DFT results

With HSE06 on r2SCAN geometries, we obtain for a Ga atom (neighbours O at 1.85, 1.85 and 1.88 Å; nearest metal Ga at 2.78 Å; 1.86 Å from the defect) with the most spin in its sphere at an O vacancy holding one H (charge 0; as H on metal; the missing O was bonded to 1 Ga and 2 Zn; nearest metals Zn at 1.8 Å, Ga at 1.9 Å, Zn at 2.0 Å, Zn at 2.7 Å and Zn at 3.3 Å) in amorphous InGaZnO4 (remark: not checked against measurements; a learned potential made the glass; it may ionize in a larger cell; this method's Ga and In couplings were 30 to 70% too small in two measured radicals; the isotropic part lacks core polarization; this form is never the stable one in HSE06) a ⁶⁹Ga Fermi-contact hyperfine constant of 2549 MHz, a smallest-magnitude principal value of the ⁶⁹Ga hyperfine tensor of 2470 MHz, an intermediate-magnitude principal value of the ⁶⁹Ga hyperfine tensor of 2471 MHz and a largest-magnitude principal value of the ⁶⁹Ga hyperfine tensor of 2707 MHz.

With HSE06 on r2SCAN geometries, we obtain for a Ga atom (neighbours O at 1.87, 1.88, 2.00 and 2.17 Å; H at 1.68 Å; nearest metal Ga at 2.94 Å; 1.68 Å from the defect) at an O vacancy holding one H (charge 0; as H on metal; the missing O was bonded to 1 In, 1 Ga and 1 Zn; nearest metals In at 1.9 Å, Ga at 1.9 Å, Zn at 2.3 Å, Ga at 3.5 Å and Ga at 3.7 Å) in In-Ga-Zn oxide (amorphous, 1:4:1 metal atomic ratio) (remark: not checked against measurements; a learned potential made the glass; it may ionize in a larger cell; this method's Ga and In couplings were 30 to 70% too small in two measured radicals; the isotropic part lacks core polarization; this form is never the stable one in HSE06) a ⁶⁹Ga Fermi-contact hyperfine constant of 473 MHz, a smallest-magnitude principal value of the ⁶⁹Ga hyperfine tensor of 455 MHz, an intermediate-magnitude principal value of the ⁶⁹Ga hyperfine tensor of 456 MHz and a largest-magnitude principal value of the ⁶⁹Ga hyperfine tensor of 510 MHz.

Calculations on a Ga atom (neighbours O at 1.89, 1.91 and 1.91 Å; nearest metal Zn at 2.97 Å; 2.06 Å from the defect) with the most spin in its sphere at an O vacancy holding one H (charge 0; as H on metal; the missing O was bonded to 3 Ga; nearest metals Ga at 2.0 Å, Ga at 2.0 Å, Ga at 2.1 Å, Ga at 3.2 Å and Ga at 3.4 Å) in a-Ga-Zn-O (cation ratio Ga:Zn = 5:1) with LAK on r2SCAN geometries (remark: not checked against measurements; a learned potential made the glass; it may ionize in a larger cell; the isotropic part lacks core polarization; this form is never the stable one in HSE06) yield a ⁶⁹Ga Fermi-contact hyperfine constant of 4427 MHz, a smallest-magnitude principal value of the ⁶⁹Ga hyperfine tensor of 4358 MHz, an intermediate-magnitude principal value of the ⁶⁹Ga hyperfine tensor of 4359 MHz and a largest-magnitude principal value of the ⁶⁹Ga hyperfine tensor of 4563 MHz.